First-principles data

CeN in Fm-3m
functional: r²SCAN
D_calc: 7.81 g/cc
energy above the convex hull of competing phases: -163 meV atom⁻¹
energy of cohesion: 6.08 eV per atom
D(EF): 0.88 per eV per atom
experiment: density = 8.09 g/cm³ (X-ray density), cohesive energy = 293 kcal/mol, or 6.35 eV per atom (six-coordinate structure)

Y₂SiI₂ in #164
functional: r²SCAN
D_calc: 4.52 g/cc
energy above the convex hull of competing phases: -30 meV atom⁻¹
energy of cohesion: 4.43 eV per atom

Sr2(C2O4)(O2) in Cmmm
functional: r²SCAN
D_calc: 3.33 g/cc
energy above the convex hull of competing phases: 577 meV atom⁻¹
energy of cohesion: 5.47 eV per atom
experiment: Sr2(C2O4)(O2) (Pnma): density = 3.7 g/cm³ (288 to 298 K)

LaGaTe3 in Pmn21
functional: r2SCAN+rVV10
D_calc: 6.12 g/cc
energy above the convex hull of competing phases: 33 meV atom⁻¹
energy of cohesion: 4.07 eV per atom
experiment: LaGaTe3 (hexagonal): density = 6.41 g/cm³ (X-ray density)

Zr(HPO4)F2 in Pma2
functional: r2SCAN+rVV10
D_calc: 3.53 g/cc
energy of cohesion: 5.65 eV per atom

Mn₄SiO₁₀ in #113
functional: r²SCAN
D_calc: 5.08 g/cc
energy above the convex hull of competing phases: 36 meV atom⁻¹
energy of cohesion: 5.24 eV per atom

Fe₃CoO₆ in #146
functional: r²SCAN
D_calc: 5.57 g/cc
energy above the convex hull of competing phases: 41 meV atom⁻¹
energy of cohesion: 5.13 eV per atom

Rh₃MgSb₄ in #194, NM calculation
functional: r2SCAN+rVV10
D_calc: 8.30 g/cc
energy of cohesion: 4.23 eV per atom
D(EF): 0.484 per eV per atom

CuS in #166
functional: r2SCAN+rVV10
D_calc: 4.74 g/cc
energy of cohesion: 3.89 eV per atom
D(EF): 0.602 per eV per atom
experiment: CuS (P63/mmc): cohesive energy = 670.2 kJ/mol, or 3.473 eV per atom (298.15 K, atomisation enthalpy at 298 K); CuS (covellite, P63/mmc): density = 4.7 g/cm³ (specific gravity of mineral)

Co₂Fe in #71
functional: revTPSS
D_calc: 8.95 g/cc
D(EF): 0.83 per eV per atom

RuBi₆O₁₂ in #2
functional: r²SCAN
D_calc: 9.02 g/cc
energy above the convex hull of competing phases: 25 meV atom⁻¹
energy of cohesion: 4.06 eV per atom
D(EF): 0.17 per eV per atom

NaLiHgGe in P21/m
functional: r2SCAN+rVV10
D_calc: 5.70 g/cc
energy above the convex hull of competing phases: 111 meV atom⁻¹
energy of cohesion: 2.07 eV per atom
D(EF): 0.16 per eV per atom

cinnabar HgTe in #152
functional: r2SCAN+rVV10
D_calc: 8.84 g/cc
energy of cohesion: 1.78 eV per atom
experiment: HgTe (F-43m): cohesive energy = 1.64 eV per atom; HgTe (cubic, F-43m): density = 8120 kg/m³

ZrNH in #62
functional: r²SCAN
D_calc: 6.39 g/cc
energy above the convex hull of competing phases: -22 meV atom⁻¹
energy of cohesion: 5.60 eV per atom

Sc₂CuS₄ in #227
functional: r²SCAN
D_calc: 3.35 g/cc
energy above the convex hull of competing phases: 70 meV atom⁻¹
energy of cohesion: 4.98 eV per atom
D(EF): 0.43 per eV per atom

Ga₂Pt in #62
functional: r²SCAN
D_calc: 11.60 g/cc
energy above the convex hull of competing phases: 111 meV atom⁻¹
energy of cohesion: 4.31 eV per atom
D(EF): 0.32 per eV per atom

InSc₂N₃ in #164, NM calculation
functional: r²SCAN
D_calc: 5.79 g/cc
energy of cohesion: 5.54 eV per atom

Ru₂FeCuO₆ in #12
functional: r2SCAN+U
D_calc: 6.33 g/cc
energy above the convex hull of competing phases: 31 meV atom⁻¹
D(EF): 0.23 per eV per atom

ReHgO₃ in #99
functional: r2SCAN+rVV10
D_calc: 9.29 g/cc
energy above the convex hull of competing phases: 22 meV atom⁻¹
energy of cohesion: 4.86 eV per atom
D(EF): 0.19 per eV per atom

CoFe3In3SnO12 in P63mc
functional: HSE06
D_calc: 6.21 g/cc
energy above the convex hull of competing phases: 25 meV atom⁻¹

ScC₃Bi₄ in #123
functional: r2SCAN+rVV10
D_calc: 7.22 g/cc
energy above the convex hull of competing phases: 800 meV atom⁻¹
energy of cohesion: 4.11 eV per atom
D(EF): 0.57 per eV per atom

CaCl2F8 in P4/mcc
functional: r2SCAN+rVV10
D_calc: 2.64 g/cc
energy above the convex hull of competing phases: 49 meV atom⁻¹
energy of cohesion: 2.74 eV per atom

TiGa₂ZnO₆ in #8
functional: r²SCAN
D_calc: 5.57 g/cc
energy above the convex hull of competing phases: 33 meV atom⁻¹
energy of cohesion: 5.26 eV per atom

Ti₂Se₅ in #11
functional: r²SCAN
D_calc: 5.04 g/cc
energy above the convex hull of competing phases: 12 meV atom⁻¹
energy of cohesion: 4.24 eV per atom

Ge₅C₂F₂ in #2
functional: r2SCAN+rVV10
D_calc: 4.45 g/cc
energy above the convex hull of competing phases: 74 meV atom⁻¹
energy of cohesion: 4.83 eV per atom
D(EF): 0.01 per eV per atom

MnFeO₃H in #36
functional: r2SCAN+U+rVV10
D_calc: 4.55 g/cc

IrCa₂O₄ in #55
functional: r²SCAN
D_calc: 6.43 g/cc
energy of cohesion: 5.50 eV per atom

RuCrMnO₆ in #102
functional: r2SCAN+U
D_calc: 5.66 g/cc
energy above the convex hull of competing phases: 3 meV atom⁻¹
D(EF): 0.19 per eV per atom

Ru₂SnSe₄ in #227
functional: r2SCAN+rVV10
D_calc: 6.84 g/cc
energy above the convex hull of competing phases: 214 meV atom⁻¹
energy of cohesion: 4.24 eV per atom
D(EF): 0.43 per eV per atom

HfYLaSe₅ in #14
functional: r2SCAN+rVV10
D_calc: 6.93 g/cc
energy above the convex hull of competing phases: 138 meV atom⁻¹
energy of cohesion: 5.47 eV per atom

LaCu2Au4 in P212121
functional: r²SCAN
D_calc: 13.57 g/cc
energy above the convex hull of competing phases: 39 meV atom⁻¹
energy of cohesion: 4.07 eV per atom
D(EF): 0.43 per eV per atom

GaSiSb in #143
functional: r2SCAN+rVV10
D_calc: 4.71 g/cc
energy above the convex hull of competing phases: 56 meV atom⁻¹
energy of cohesion: 3.63 eV per atom
D(EF): 0.03 per eV per atom